- trigonal ZrTa₂C₃ (space group P-3m1, no. 164): PET-OMat-S (machine-learned potential) volume 11.8 Å³/atom